DFT results

formula & space group & method & mean surface energy of the equilibrium shape [J/m²] & share of the equilibrium shape on its main form of face [%] & flatness of the equilibrium shape & elongation of the equilibrium shape & sphericity of the equilibrium shape & formation energy of a 5 nm particle [eV per atom] \\
\hline
InScSe$_{2}$ & P6$_{3}$/mmc & r2SCAN+rVV10 & 0.39 & 50 & 1.97 & 1 & 0.80 & -1.276 \\